First-principles data

non-crystalline InGaZnO4, In atom (bonded to 5 O; 3.05 Å from the defect) at interstitial H (charge +1; as a hydroxyl; nearest metals Ga at 2.5 Å, Zn at 2.5 Å, Zn at 2.7 Å, Ga at 2.8 Å and Ga at 3.0 Å) by HSE06 on r²SCAN geometries (remark: such values missed their lab check, which had only other elements; a learned potential made the glass; includes a lasting rearrangement of the glass) -> QCC C_Q for In-115 124 MHz